Simulation summary

formula	symmetry	case	method	bulk modulus B0 [GPa]	lab value
monoclinic Zn3Hg2MgSe6	Cm	-	PET-OMAD-S (machine-learned potential)	54	-
cubic zirconia	-	-	PBEsol	254	ZrO2 (cubic, Fm-3m): bulk modulus = 239 GPa (film, nanostructure, nanocrystalline, 5-10 nm grains, stabilizer-free, derived from indentation, nanoindentation)
tetragonal Cu9CrSc2	P4/mmm	-	PET-OMat-S (machine-learned potential)	100	-
tetragonal Co2BaSi2	I4/mmm	-	PET-OMat-S (machine-learned potential)	75	-
tetragonal Ga2Pd9Hf	P4/mmm	on the lattice of HfPd9Sn2	PBEsol	139	-
L12 Cu3Pd	Pm-3m	-	EAM (force field)	123	-
tetragonal MgRb2F2I2	I4/mmm	-	PBEsol	19	-
tetragonal ZrK2F4Br2	I4/mmm	-	r²SCAN	19	-
tetragonal Al2Mo2Ti	P4/mbm	-	HSE06	184	-
tetragonal Sn2PtLaSi	I4mm	-	r²SCAN	93	-
rhombohedral Ga4NiRu2Y	R-3m	on the lattice of YCo2NiGa4	r²SCAN	175	-
Ba2RuCdN	P4/mmm	-	GAM	45	-